Computed values

* Co8Si (space group I4/mmm), partner: Si(111), face: (3 0 1): DFT (r2SCAN) adhesion work on the Si(111) surface (r2SCAN meta-GGA) 3.12 J/m2